Relaxed structures from a DFT study of CH3CH2OH adsorbed on Mo(110) precovered with 2.3 acac per nm²

They can include metastable forms and reference structures, such as a clean host or a free molecule. Learned potentials proposed many of the starting structures, and made any amorphous part.

A slab (C22H34Mo100O9), relaxed in rev-vdW-DF2 with the first 50 atoms held:
165
Lattice="13.6343 0 0 -4.5448 12.8545 0 0 0 25" pbc="T T F"
Mo 0 0 6
Mo 2.727 0 6
Mo 5.454 0 6
Mo 8.181 0 6
Mo 10.907 0 6
Mo -0.909 2.571 6
Mo 1.818 2.571 6
Mo 4.545 2.571 6
Mo 7.272 2.571 6
Mo 9.998 2.571 6
Mo -1.818 5.142 6
Mo 0.909 5.142 6
Mo 3.636 5.142 6
Mo 6.363 5.142 6
Mo 9.089 5.142 6
Mo -2.727 7.713 6
Mo 0 7.713 6
Mo 2.727 7.713 6
Mo 5.454 7.713 6
Mo 8.181 7.713 6
Mo -3.636 10.284 6
Mo -0.909 10.284 6
Mo 1.818 10.284 6
Mo 4.545 10.284 6
Mo 7.272 10.284 6
Mo 0.909 1.286 8.226
Mo 3.636 1.286 8.226
Mo 6.363 1.286 8.226
Mo 9.089 1.286 8.226
Mo 11.816 1.286 8.226
Mo 0 3.856 8.226
Mo 2.727 3.856 8.226
Mo 5.454 3.856 8.226
Mo 8.181 3.856 8.226
Mo 10.907 3.856 8.226
Mo -0.909 6.427 8.226
Mo 1.818 6.427 8.226
Mo 4.545 6.427 8.226
Mo 7.272 6.427 8.226
Mo 9.999 6.427 8.226
Mo -1.818 8.998 8.226
Mo 0.909 8.998 8.226
Mo 3.636 8.998 8.226
Mo 6.363 8.998 8.226
Mo 9.089 8.998 8.226
Mo -2.727 11.569 8.226
Mo 0 11.569 8.226
Mo 2.727 11.569 8.226
Mo 5.454 11.569 8.226
Mo 8.181 11.569 8.226
Mo 5.477 0.032 10.419
Mo 8.192 0.013 10.408
Mo 9.09 5.136 10.446
Mo -1.809 5.162 10.42
Mo 0.899 5.166 10.448
Mo 6.372 5.154 10.41
Mo -2.722 7.698 10.434
Mo -0.009 7.712 10.449
Mo 5.462 7.686 10.408
Mo -3.603 10.309 10.426
Mo -4.516 12.85 10.447
Mo 2.763 0.01 10.463
Mo 1.799 2.562 10.47
Mo 4.513 2.59 10.502
Mo 7.274 2.581 10.456
Mo 10.015 2.551 10.488
Mo 12.711 2.562 10.496
Mo 3.629 5.125 10.493
Mo 2.735 7.722 10.453
Mo 8.162 7.721 10.482
Mo -0.903 10.292 10.477
Mo 1.796 10.301 10.462
Mo 4.54 10.287 10.459
Mo 7.273 10.265 10.477
Mo 6.356 12.832 10.453
Mo 6.41 1.294 12.536
Mo 3.643 8.955 12.549
Mo 0.877 1.159 12.619
Mo 9.083 1.297 12.645
Mo -0.08 3.811 12.638
Mo 8.128 3.912 12.587
Mo 1.775 6.388 12.599
Mo 4.505 6.372 12.647
Mo 10.053 6.378 12.576
Mo -1.825 8.973 12.614
Mo 0.883 8.974 12.638
Mo 9.141 8.97 12.609
Mo 5.386 11.524 12.602
Mo 8.16 11.467 12.646
Mo -2.735 11.564 12.646
Mo 2.728 11.575 12.635
Mo 11.81 1.152 12.665
Mo 3.684 1.381 12.665
Mo 2.609 3.833 12.671
Mo 5.555 3.909 12.703
Mo 10.852 3.933 12.688
Mo 7.324 6.444 12.652
Mo -0.922 6.462 12.688
Mo 6.194 8.919 12.691
Mo 0.043 11.684 12.694
O 2.4 9.925 14.058
O 10.49 1.644 14.244
O -0.391 1.387 14.265
O 3.508 2.821 14.304
O 7.13 7.863 14.278
O -2.209 10.326 14.316
O 5.983 10.395 14.267
O 2.247 5.323 14.365
C 0.163 10.383 14.465
C 3.516 5.902 14.64
C 8.336 8.512 14.63
H 0.108 9.264 14.65
C 1.518 10.957 14.555
C -1.089 11.115 14.638
C -0.291 2.744 14.655
C 10.7 2.969 14.682
C 4.678 3.502 14.696
C 12.067 3.463 14.731
C 4.651 4.967 14.723
C 8.35 9.976 14.677
C 7.237 10.929 14.651
H 0.588 5.923 15.017
O -0.346 6.253 14.971
H 9.223 10.351 15.222
H -1.49 4.394 15.295
H 5.487 5.379 15.299
H 8.694 3.193 15.441
H 9.302 6.729 15.386
H 5.682 1.756 15.468
H 2.694 7.714 15.491
H 1.612 2.43 15.636
H -2.327 12.553 15.645
C 3.442 6.944 15.737
H -1.408 7.839 15.697
C 9.097 7.767 15.701
H 3.116 11.916 15.652
H 6.347 12.623 15.653
C 5.434 2.782 15.785
C 0.638 2.894 15.84
C 9.733 3.381 15.764
C 2.077 11.589 15.81
C 7.126 11.869 15.828
C -1.372 12.029 15.807
H 4.41 7.451 15.861
H 10.052 8.268 15.914
H -0.593 12.792 15.925
H 6.373 3.3 16.023
H 9.831 4.451 15.994
H 8.076 12.4 15.987
H 0.82 3.951 16.076
C -0.61 7.175 16.059
H 1.486 12.465 16.101
H 0.291 7.785 16.238
H 8.501 7.733 16.634
H 2.06 10.862 16.643
H 0.184 2.412 16.727
H 4.817 2.728 16.704
H 9.92 2.8 16.688
H 3.168 6.469 16.7
H 6.878 11.297 16.742
H -1.446 11.447 16.745
H -1.948 5.855 17.141
C -1.031 6.436 17.314
H -0.243 5.749 17.658
H -1.23 7.159 18.12

A slab (C22H34Mo100O9), relaxed in rev-vdW-DF2 with the first 50 atoms held:
165
Lattice="13.6343 0 0 -4.5448 12.8545 0 0 0 25" pbc="T T F"
Mo 0 0 6
Mo 2.727 0 6
Mo 5.454 0 6
Mo 8.181 0 6
Mo 10.907 0 6
Mo -0.909 2.571 6
Mo 1.818 2.571 6
Mo 4.545 2.571 6
Mo 7.272 2.571 6
Mo 9.998 2.571 6
Mo -1.818 5.142 6
Mo 0.909 5.142 6
Mo 3.636 5.142 6
Mo 6.363 5.142 6
Mo 9.089 5.142 6
Mo -2.727 7.713 6
Mo 0 7.713 6
Mo 2.727 7.713 6
Mo 5.454 7.713 6
Mo 8.181 7.713 6
Mo -3.636 10.284 6
Mo -0.909 10.284 6
Mo 1.818 10.284 6
Mo 4.545 10.284 6
Mo 7.272 10.284 6
Mo 0.909 1.286 8.226
Mo 3.636 1.286 8.226
Mo 6.363 1.286 8.226
Mo 9.089 1.286 8.226
Mo 11.816 1.286 8.226
Mo 0 3.856 8.226
Mo 2.727 3.856 8.226
Mo 5.454 3.856 8.226
Mo 8.181 3.856 8.226
Mo 10.907 3.856 8.226
Mo -0.909 6.427 8.226
Mo 1.818 6.427 8.226
Mo 4.545 6.427 8.226
Mo 7.272 6.427 8.226
Mo 9.999 6.427 8.226
Mo -1.818 8.998 8.226
Mo 0.909 8.998 8.226
Mo 3.636 8.998 8.226
Mo 6.363 8.998 8.226
Mo 9.089 8.998 8.226
Mo -2.727 11.569 8.226
Mo 0 11.569 8.226
Mo 2.727 11.569 8.226
Mo 5.454 11.569 8.226
Mo 8.181 11.569 8.226
Mo 2.756 0.024 10.428
Mo 5.487 0 10.441
Mo 12.715 2.548 10.439
Mo 9.981 2.555 10.45
Mo -1.808 5.161 10.44
Mo 3.666 5.151 10.428
Mo -2.726 7.718 10.401
Mo 2.735 7.69 10.407
Mo 7.298 10.314 10.435
Mo 6.388 12.842 10.441
Mo 3.657 12.851 10.428
Mo 0.043 -0.001 10.467
Mo 1.797 2.586 10.504
Mo 4.536 2.583 10.454
Mo 7.252 2.568 10.461
Mo 0.91 5.123 10.495
Mo 6.358 5.142 10.461
Mo 9.072 5.127 10.487
Mo 0.006 7.71 10.472
Mo 5.453 7.726 10.488
Mo 8.183 7.698 10.451
Mo -3.635 10.286 10.481
Mo -0.924 10.299 10.466
Mo 1.816 10.296 10.46
Mo 4.537 10.278 10.488
Mo 6.354 1.219 12.533
Mo 11.847 1.159 12.54
Mo 0.921 8.956 12.535
Mo 3.649 1.254 12.556
Mo 9.105 1.291 12.611
Mo 10.959 3.805 12.615
Mo 8.12 3.891 12.63
Mo 1.802 6.348 12.638
Mo -0.98 6.403 12.638
Mo 4.612 6.439 12.632
Mo 10.034 6.43 12.638
Mo -1.875 8.934 12.647
Mo 3.474 8.932 12.639
Mo 6.408 8.986 12.647
Mo 9.074 8.987 12.617
Mo -0.031 11.551 12.646
Mo 0.977 1.36 12.668
Mo -0.146 3.822 12.71
Mo 2.843 3.873 12.677
Mo 5.428 3.851 12.729
Mo 7.255 6.405 12.653
Mo 5.409 11.521 12.659
Mo -2.699 11.649 12.712
Mo 2.736 11.567 12.692
Mo 8.175 11.553 12.658
O -0.359 9.876 14.04
O 9.32 2.878 14.066
O 4.326 7.881 14.239
O 0.734 2.797 14.307
O -0.327 5.327 14.309
O 3.047 10.311 14.336
O 8.66 10.33 14.339
O 7.982 5.355 14.361
C -2.595 10.33 14.482
C 0.936 5.874 14.639
C 5.487 10.052 14.555
C -1.236 10.912 14.551
C 4.279 10.938 14.598
C 1.948 3.421 14.676
C 10.396 3.509 14.715
C 2.02 4.888 14.71
C 9.265 5.892 14.686
C 5.493 8.559 14.654
H -2.649 9.223 14.725
C -3.834 11.095 14.654
C 10.353 4.936 14.805
O 5.874 3.94 14.976
H 6.666 4.55 15.044
H 11.343 1.648 15.228
H 6.307 10.457 15.162
H 2.887 5.241 15.282
H 11.238 5.333 15.311
H 2.91 1.659 15.493
H 0.1 7.656 15.527
H 8.643 7.826 15.451
H 5.513 2.018 15.6
H 0.385 11.828 15.648
H 7.991 2.26 15.748
C 11.165 2.647 15.671
H 3.362 12.579 15.656
H 8.605 12.556 15.676
C 2.599 2.669 15.807
C 0.861 6.894 15.754
H 6.272 6.908 15.823
C 9.225 6.95 15.766
C -0.66 11.52 15.811
C 4.192 11.868 15.791
C -4.09 12.003 15.833
H 12.142 3.099 15.891
H 1.829 7.405 15.872
C 6.013 7.971 15.942
H 5.123 12.442 15.908
C 5.949 2.936 16.026
H 10.25 7.285 15.987
H -3.291 12.742 15.961
H -1.233 12.404 16.116
H 3.473 3.209 16.179
H 6.893 8.515 16.303
C 7.357 2.698 16.527
H 10.608 2.505 16.617
H 1.873 2.567 16.637
H -0.685 10.783 16.635
H 0.6 6.404 16.712
H 8.786 6.546 16.7
H 5.218 8.05 16.707
H 4.012 11.287 16.715
H 9.452 11.41 16.763
H 5.31 3.28 16.854
H 7.821 3.634 16.877
H 7.318 2.002 17.38

A slab (C22H34Mo100O9), relaxed in rev-vdW-DF2 with the first 50 atoms held:
165
Lattice="13.6343 0 0 -4.5448 12.8545 0 0 0 25" pbc="T T F"
Mo 0 0 6
Mo 2.727 0 6
Mo 5.454 0 6
Mo 8.181 0 6
Mo 10.907 0 6
Mo -0.909 2.571 6
Mo 1.818 2.571 6
Mo 4.545 2.571 6
Mo 7.272 2.571 6
Mo 9.998 2.571 6
Mo -1.818 5.142 6
Mo 0.909 5.142 6
Mo 3.636 5.142 6
Mo 6.363 5.142 6
Mo 9.089 5.142 6
Mo -2.727 7.713 6
Mo 0 7.713 6
Mo 2.727 7.713 6
Mo 5.454 7.713 6
Mo 8.181 7.713 6
Mo -3.636 10.284 6
Mo -0.909 10.284 6
Mo 1.818 10.284 6
Mo 4.545 10.284 6
Mo 7.272 10.284 6
Mo 0.909 1.286 8.226
Mo 3.636 1.286 8.226
Mo 6.363 1.286 8.226
Mo 9.089 1.286 8.226
Mo 11.816 1.286 8.226
Mo 0 3.856 8.226
Mo 2.727 3.856 8.226
Mo 5.454 3.856 8.226
Mo 8.181 3.856 8.226
Mo 10.907 3.856 8.226
Mo -0.909 6.427 8.226
Mo 1.818 6.427 8.226
Mo 4.545 6.427 8.226
Mo 7.272 6.427 8.226
Mo 9.999 6.427 8.226
Mo -1.818 8.998 8.226
Mo 0.909 8.998 8.226
Mo 3.636 8.998 8.226
Mo 6.363 8.998 8.226
Mo 9.089 8.998 8.226
Mo -2.727 11.569 8.226
Mo 0 11.569 8.226
Mo 2.727 11.569 8.226
Mo 5.454 11.569 8.226
Mo 8.181 11.569 8.226
Mo 1.828 2.542 10.415
Mo -0.894 2.596 10.41
Mo 4.545 2.571 10.384
Mo 7.272 2.594 10.449
Mo 0.922 5.131 10.443
Mo -1.813 5.161 10.438
Mo 2.73 7.699 10.443
Mo -3.632 10.298 10.414
Mo -0.935 10.281 10.411
Mo 1.811 10.288 10.441
Mo 4.543 10.283 10.431
Mo 9.089 12.849 10.44
Mo 5.439 0.003 10.488
Mo 10.88 0.01 10.478
Mo 9.989 2.564 10.491
Mo 3.644 5.137 10.473
Mo 9.083 5.133 10.474
Mo 6.353 5.159 10.465
Mo -0.009 7.714 10.46
Mo 5.476 7.722 10.463
Mo 8.195 7.698 10.522
Mo 10.883 7.705 10.5
Mo 7.278 10.287 10.461
Mo -1.797 12.833 10.491
Mo 3.617 12.852 10.454
Mo -0.009 3.868 12.539
Mo 0.917 8.949 12.547
Mo 0.907 1.336 12.573
Mo 11.943 1.273 12.638
Mo 8.129 3.821 12.613
Mo -0.889 6.338 12.623
Mo 1.821 6.489 12.65
Mo 4.554 6.508 12.572
Mo -1.865 8.976 12.641
Mo 3.617 9.104 12.592
Mo 6.319 9.085 12.607
Mo 2.703 11.503 12.613
Mo -2.725 11.631 12.645
Mo 5.495 11.649 12.61
Mo 8.265 11.563 12.599
Mo 6.291 1.27 12.68
Mo 8.996 1.269 12.705
Mo 3.61 1.351 12.654
Mo 5.47 3.825 12.655
Mo 10.938 3.793 12.669
Mo 2.776 3.891 12.674
Mo 10.007 6.319 12.706
Mo 7.284 6.408 12.729
Mo 9.063 9.124 12.693
Mo -0.017 11.39 12.677
O 8.983 2.786 14.239
O 9.906 0.175 14.293
O 5.741 6.257 14.333
O 3.098 6.486 14.289
O -2.121 6.645 14.278
O 8.789 6.84 14.319
O 1.447 11.661 14.271
O -1.313 11.898 14.271
C 4.203 4.341 14.63
C 2.937 5.116 14.592
C -2.013 8.01 14.639
O 4.823 8.833 14.599
C 6.09 0.164 14.655
C 3.435 0.387 14.655
C 11.146 0.739 14.666
C 4.814 0.89 14.695
C 10.245 3.223 14.72
C 5.579 4.888 14.659
C 8.978 8.185 14.708
C 10.343 8.721 14.723
C 11.25 2.174 14.811
H 4.895 7.871 14.857
H 7.493 11.702 15.238
H 4.888 1.794 15.307
H 4.118 3.463 15.279
H -3.226 9.656 15.292
H 12.144 2.482 15.361
H 4.601 10.692 15.42
H 1.45 0.623 15.468
H -0.032 7.819 15.47
H 9.556 5.066 15.636
H 1.037 5.434 15.562
H 7.039 8.272 15.627
H 2.378 9.558 15.587
C 7.347 12.719 15.649
H 7.479 4.812 15.675
C -1.008 8.254 15.741
H 3.44 12.724 15.65
C 7.017 0.354 15.835
C 2.497 0.795 15.767
C 6.441 4.497 15.836
C 1.988 4.914 15.756
C 4.526 9.657 15.784
H 12.877 0.284 15.891
H 1.762 3.847 15.899
C 10.174 4.191 15.876
C 8.072 8.567 15.852
H -0.87 9.335 15.898
H 7.221 1.421 16.004
H 2.613 1.857 16.019
H 6.432 3.411 15.999
H 8.105 9.648 16.044
H 11.183 4.561 16.108
C 3.155 9.34 16.336
H 5.328 9.475 16.517
H 3.077 8.283 16.632
H 6.762 12.624 16.586
H 2.703 0.195 16.674
H 2.427 5.312 16.692
H -1.347 7.797 16.691
H 9.767 3.689 16.774
H 6.066 4.991 16.754
H 8.385 8.037 16.772
H 2.018 12.784 16.751
H 2.964 9.968 17.22

A slab (C22H34Mo100O9), relaxed in rev-vdW-DF2 with the first 50 atoms held:
165
Lattice="13.6343 0 0 -4.5448 12.8545 0 0 0 25" pbc="T T F"
Mo 0 0 6
Mo 2.727 0 6
Mo 5.454 0 6
Mo 8.181 0 6
Mo 10.907 0 6
Mo -0.909 2.571 6
Mo 1.818 2.571 6
Mo 4.545 2.571 6
Mo 7.272 2.571 6
Mo 9.998 2.571 6
Mo -1.818 5.142 6
Mo 0.909 5.142 6
Mo 3.636 5.142 6
Mo 6.363 5.142 6
Mo 9.089 5.142 6
Mo -2.727 7.713 6
Mo 0 7.713 6
Mo 2.727 7.713 6
Mo 5.454 7.713 6
Mo 8.181 7.713 6
Mo -3.636 10.284 6
Mo -0.909 10.284 6
Mo 1.818 10.284 6
Mo 4.545 10.284 6
Mo 7.272 10.284 6
Mo 0.909 1.286 8.226
Mo 3.636 1.286 8.226
Mo 6.363 1.286 8.226
Mo 9.089 1.286 8.226
Mo 11.816 1.286 8.226
Mo 0 3.856 8.226
Mo 2.727 3.856 8.226
Mo 5.454 3.856 8.226
Mo 8.181 3.856 8.226
Mo 10.907 3.856 8.226
Mo -0.909 6.427 8.226
Mo 1.818 6.427 8.226
Mo 4.545 6.427 8.226
Mo 7.272 6.427 8.226
Mo 9.999 6.427 8.226
Mo -1.818 8.998 8.226
Mo 0.909 8.998 8.226
Mo 3.636 8.998 8.226
Mo 6.363 8.998 8.226
Mo 9.089 8.998 8.226
Mo -2.727 11.569 8.226
Mo 0 11.569 8.226
Mo 2.727 11.569 8.226
Mo 5.454 11.569 8.226
Mo 8.181 11.569 8.226
Mo 0.015 0.034 10.431
Mo 4.535 2.598 10.443
Mo 7.246 2.574 10.411
Mo 12.703 2.592 10.427
Mo 0.903 5.121 10.445
Mo -1.823 5.154 10.432
Mo 5.442 7.7 10.443
Mo 8.199 7.751 10.422
Mo 1.848 10.305 10.428
Mo 4.552 10.279 10.418
Mo 8.186 0.009 10.462
Mo 1.832 2.57 10.465
Mo 10.001 2.575 10.468
Mo 3.62 5.137 10.472
Mo 6.369 5.126 10.478
Mo 9.086 5.133 10.487
Mo -2.737 7.743 10.46
Mo -0.007 7.716 10.475
Mo 2.721 7.711 10.462
Mo -3.631 10.313 10.469
Mo -0.913 10.265 10.473
Mo 7.275 10.287 10.476
Mo -1.804 12.834 10.492
Mo 0.885 12.847 10.484
Mo 6.381 12.841 10.47
Mo 0.844 1.318 12.539
Mo 9.046 1.283 12.542
Mo -0.094 3.85 12.528
Mo 6.326 1.25 12.612
Mo 11.794 1.248 12.646
Mo 9.923 6.335 12.613
Mo -0.891 6.376 12.611
Mo 1.756 6.362 12.639
Mo 4.552 6.425 12.588
Mo 7.255 6.457 12.611
Mo 0.885 8.999 12.636
Mo 3.608 8.989 12.623
Mo 6.353 8.989 12.605
Mo 2.711 11.508 12.627
Mo 5.392 11.467 12.645
Mo 3.619 1.4 12.719
Mo 8.139 3.682 12.673
Mo 2.747 3.797 12.732
Mo 10.868 3.841 12.707
Mo 5.428 3.941 12.662
Mo -1.911 8.907 12.691
Mo 9.089 8.995 12.65
Mo 0.065 11.529 12.656
Mo -2.686 11.63 12.651
Mo 8.248 11.616 12.71
O 10.337 0.357 14.037
O 3.245 7.312 14.076
O -1.225 12.3 14.119
O 6.865 4.19 14.302
O -1.351 7.712 14.337
O 7.744 9.006 14.318
O 1.493 11.748 14.338
O 9.581 3.737 14.35
C 1.014 7.804 14.475
C 2.371 8.384 14.525
C 6.963 11.251 14.472
C 7.068 12.725 14.537
C 6.227 0.257 14.647
C 9.78 5.11 14.602
C 7.148 5.532 14.629
C 8.561 5.969 14.578
C -0.247 8.539 14.624
C 8.096 10.332 14.635
C 5.016 1.076 14.737
H 0.947 6.708 14.743
H 5.942 10.834 14.738
C 3.614 0.665 14.764
H 1.263 4.363 14.851
O 2.165 3.975 14.982
H 8.699 6.891 15.157
H 5.173 2.006 15.295
H 5.231 5.953 15.523
H 3.653 12.797 15.479
H 1.648 0.963 15.582
H 11.966 1.702 15.633
H 11.64 4.769 15.642
H 3.988 9.303 15.621
C 7.267 0.475 15.725
H 3.102 5.695 15.722
H 9.83 9.634 15.687
H -1.466 9.983 15.659
C 12.013 0.613 15.794
H 7.504 1.545 15.824
C 10.703 5.332 15.783
C 6.299 6.075 15.751
C 2.918 9.078 15.753
C -0.504 9.465 15.789
C 9.033 10.383 15.819
C 2.701 0.963 15.912
H 10.958 6.395 15.887
H 6.5 7.145 15.901
H 2.396 10.029 15.917
H 0.276 10.232 15.866
H 9.511 11.366 15.919
H 13.04 0.358 16.084
C 2.839 4.68 16.06
H 3.774 4.123 16.221
H 2.923 1.948 16.338
H 11.334 0.35 16.626
H 2.8 8.437 16.648
H 6.895 0.104 16.7
H 2.826 0.2 16.704
H 10.213 4.979 16.709
H 6.522 5.535 16.692
H -0.541 8.888 16.733
H 8.489 10.154 16.755
H 1.041 5.278 17.11
C 1.969 4.715 17.3
H 1.698 3.703 17.631
H 2.504 5.22 18.118

A slab (C22H34Mo100O9), relaxed in rev-vdW-DF2 with the first 50 atoms held:
165
Lattice="13.6343 0 0 -4.5448 12.8545 0 0 0 25" pbc="T T F"
Mo 0 0 6
Mo 2.727 0 6
Mo 5.454 0 6
Mo 8.181 0 6
Mo 10.907 0 6
Mo -0.909 2.571 6
Mo 1.818 2.571 6
Mo 4.545 2.571 6
Mo 7.272 2.571 6
Mo 9.998 2.571 6
Mo -1.818 5.142 6
Mo 0.909 5.142 6
Mo 3.636 5.142 6
Mo 6.363 5.142 6
Mo 9.089 5.142 6
Mo -2.727 7.713 6
Mo 0 7.713 6
Mo 2.727 7.713 6
Mo 5.454 7.713 6
Mo 8.181 7.713 6
Mo -3.636 10.284 6
Mo -0.909 10.284 6
Mo 1.818 10.284 6
Mo 4.545 10.284 6
Mo 7.272 10.284 6
Mo 0.909 1.286 8.226
Mo 3.636 1.286 8.226
Mo 6.363 1.286 8.226
Mo 9.089 1.286 8.226
Mo 11.816 1.286 8.226
Mo 0 3.856 8.226
Mo 2.727 3.856 8.226
Mo 5.454 3.856 8.226
Mo 8.181 3.856 8.226
Mo 10.907 3.856 8.226
Mo -0.909 6.427 8.226
Mo 1.818 6.427 8.226
Mo 4.545 6.427 8.226
Mo 7.272 6.427 8.226
Mo 9.999 6.427 8.226
Mo -1.818 8.998 8.226
Mo 0.909 8.998 8.226
Mo 3.636 8.998 8.226
Mo 6.363 8.998 8.226
Mo 9.089 8.998 8.226
Mo -2.727 11.569 8.226
Mo 0 11.569 8.226
Mo 2.727 11.569 8.226
Mo 5.454 11.569 8.226
Mo 8.181 11.569 8.226
Mo 2.741 0.027 10.444
Mo 10.911 0.024 10.431
Mo 1.805 2.543 10.437
Mo 7.263 2.55 10.449
Mo 9.982 2.576 10.421
Mo 6.39 5.173 10.423
Mo -2.722 7.727 10.414
Mo 0.019 7.728 10.447
Mo 2.75 7.718 10.422
Mo 9.084 12.834 10.435
Mo -0.909 2.575 10.459
Mo 4.527 2.579 10.475
Mo 3.631 5.137 10.482
Mo 9.079 5.14 10.473
Mo 0.912 5.161 10.452
Mo 11.796 5.164 10.456
Mo 5.489 7.721 10.468
Mo 8.195 7.731 10.467
Mo -3.631 10.275 10.482
Mo -0.923 10.288 10.477
Mo 1.788 10.279 10.461
Mo 4.551 10.284 10.492
Mo 7.261 10.29 10.479
Mo 0.913 12.85 10.453
Mo 3.64 12.836 10.479
Mo -0.005 3.84 12.516
Mo 11.807 1.233 12.55
Mo 3.727 1.311 12.622
Mo 6.335 1.271 12.583
Mo 9.072 1.265 12.646
Mo 10.817 3.738 12.647
Mo 2.569 3.798 12.643
Mo 5.486 3.841 12.626
Mo 8.156 3.829 12.618
Mo 4.485 6.31 12.621
Mo -0.972 6.402 12.609
Mo 9.986 6.444 12.648
Mo 0.98 8.914 12.584
Mo 3.599 9.019 12.599
Mo 9.098 9.101 12.631
Mo 8.159 11.599 12.63
Mo -2.785 11.7 12.616
Mo 0.841 1.28 12.688
Mo 1.804 6.414 12.678
Mo 7.27 6.413 12.673
Mo -1.832 8.929 12.664
Mo 6.356 8.905 12.699
Mo 2.691 11.512 12.663
Mo -0.083 11.572 12.741
Mo 5.51 11.598 12.747
O -1.284 4.751 14.044
O 7.637 0.388 14.086
O -0.367 9.561 14.086
O 3.396 2.714 14.308
O 2.137 5.161 14.335
O 7.719 5.15 14.337
O 4.961 9.011 14.304
O -3.116 9.417 14.299
C 10.098 5.193 14.454
C 11.45 5.792 14.503
C 4.226 11.268 14.501
C 4.601 3.398 14.626
C 4.573 4.875 14.607
C 3.384 5.774 14.596
C 8.847 5.942 14.624
C 4.36 12.736 14.567
H 10.055 4.092 14.729
C 5.328 10.322 14.682
C -3.029 10.778 14.652
H 3.191 10.866 14.723
C -0.396 10.81 14.763
C -1.731 11.397 14.807
O 1.118 1.554 14.947
H 1.964 2.087 14.995
H 8.504 11.071 15.114
H -0.645 2.626 15.242
H 5.401 5.289 15.196
H -1.77 12.339 15.364
H 5.527 1.656 15.508
H -0.578 6.786 15.548
H 9.269 1.712 15.648
H 2.477 7.457 15.601
C 9.498 11.203 15.582
C 5.372 2.723 15.737
C -1.633 6.514 15.713
H 7.606 7.327 15.689
C 9.375 0.627 15.797
C 3.293 6.735 15.764
C 8.604 6.871 15.79
H 9.342 7.683 15.822
H 1.462 10.421 15.772
C 0.13 2.133 15.851
H 6.355 3.196 15.87
H 4.227 7.3 15.882
H -2.19 7.443 15.893
H 6.98 9.6 15.864
H -4.02 12.253 15.869
H 10.437 0.423 15.988
C 6.133 10.294 15.958
C 0.48 10.867 15.984
H 6.524 11.284 16.222
H 1.225 3.952 16.254
H 0.633 11.912 16.294
H -0.339 1.288 16.382
H 9.507 10.571 16.493
H -1.694 5.872 16.612
H 8.785 0.332 16.685
H 4.812 2.8 16.69
H 3.088 6.173 16.695
H 8.638 6.314 16.745
C 0.779 3.111 16.807
H 5.491 9.941 16.788
H 0.023 10.315 16.826
H 1.557 2.623 17.414
H 0.018 3.517 17.491
